Computed values

* Cd2Hg3S2Se3 [Cm], (100)-plane biaxial strain: -2.4%: B1WC calculated smallest direct gap 0.484 eV
* InCuTiCl6 [P312]: PBEsol0 (remark: doubtful) calculated smallest direct gap 1.841 eV
* Zr3Pt2NiGe3 [P3m1], +0.5% biaxial strain in the (11-20) plane: DSH+SOC calculated smallest direct gap 1.576 eV
* W2MoSe4Te2 [P3m1]: SCAN calculated smallest direct gap 0.974 eV
* BaAs [P-6m2], lattice parameters set to BaSb values: r²SCAN calculated smallest direct gap 0.784 eV
* C6Br6 [P2_1/c]: HSE06+D3(BJ) calculated smallest direct gap 3.571 eV
* NaH6PO6 [P2_12_12_1], P = 7.5 GPa: HSE06 calculated smallest direct gap 7.984 eV
* chalcopyrite CuAlS2, +4.5% shear, axes [100] and [001]: HSE06 calculated smallest direct gap 3.137 eV, hole mass (harmonic mean over directions) 0.778 m_e, energy relative to the unstrained cell 5.926 meV/atom, shear stress 2.257 GPa; vs lab value: unstrained CuAlS2 (I-42d): hole mass = 1.1 m_e (single crystal, heavy holes, topmost valence band V1, from exciton translation mass 1.0-1.3, exciton reflectivity analysis); unstrained CuAlS2 (chalcopyrite, I-42d): band gap = 3.5 eV (298 K)
* Ba2PbS3 [P-3m1]: MN15-L calculated smallest direct gap 2.457 eV
* AuCd2AlTe4 [I-42m], on the lattice of AgCd2AlTe4: HSE06 calculated smallest direct gap 1.194 eV
* K2AgAuSe2 [C2/m], lattice parameters set to K2AgAuS2 values: HSE06 calculated smallest direct gap 3.227 eV, hole mass (harmonic mean over directions) 0.772 m_e
* Al7PAs6 [R3m]: LDA calculated smallest direct gap 1.842 eV
* double perovskite Ba2MgUO6: HSE06 calculated smallest direct gap 3.962 eV
* La2Te2S [R-3m], +3% biaxial strain in the (0001) plane: PBE0-1/3 calculated smallest direct gap 3.157 eV
* AuRhGeS4 [Imma], -1.5% biaxial strain in the (100) plane: HSE06 calculated smallest direct gap 1.506 eV, energy relative to the unstrained cell 5.075 meV/atom, mean in-plane stress, positive in tension -2.919 GPa
* HgBr2 [Cmc2_1], P = 3 GPa: HSE06@PBE calculated smallest direct gap 2.589 eV; vs lab value: HgBr2 (Cmc21) at ambient pressure: band gap = 3.5 eV
* SrGeCl6 [R-3m]: r²SCAN calculated smallest direct gap 2.166 eV
* NaScAs2O7 [C2], (001)-plane biaxial strain: +2%: LDA calculated smallest direct gap 3.675 eV
* SrV2O6 [P-31m]: B3LYP calculated smallest direct gap 3.364 eV
* AlBiTe [Pnma], on the lattice of InBiTe: TASK calculated smallest direct gap 1.420 eV
* NaSnSb [P6_3mc], lattice parameters set to NaGeSb values: HSE06 calculated smallest direct gap 1.785 eV
* Cs2CaZn2S4 [C2/m], -1% uniaxial strain parallel to [010]: DSH+SOC calculated smallest direct gap 4.489 eV
* Rb5AgO2Te [P4/mmm]: r²SCAN calculated smallest direct gap 1.572 eV
* C8H12Se4 [P-1]: LDA calculated smallest direct gap 1.122 eV
* C6H3Cl3 [C2/c], under biaxial strain of -2.4% in the (001) plane, other dimensions fixed: DSH calculated smallest direct gap 6.514 eV
* SrTa2Sb2O11 [Cm]: RS-DDH calculated smallest direct gap 4.448 eV
* InAl5AsSb5 [P3m1]: rSCAN calculated smallest direct gap 0.814 eV
* RbScS2 [P63/mmc], on the lattice of CsScS2: DD-PBE0 calculated smallest direct gap 3.691 eV
* Hg3Zn3Se4Te2 [Cm], -0.8% biaxial strain in the (100) plane: r²SCAN calculated smallest direct gap 0.289 eV
* Ag8SF6 [R-3]: HSE12s calculated smallest direct gap 1.423 eV
* In4BAs3Sb2 [Cm]: HSE06 calculated smallest direct gap 0.212 eV
* Pb2S3 [R-3]: r2SCANh calculated smallest direct gap 0.933 eV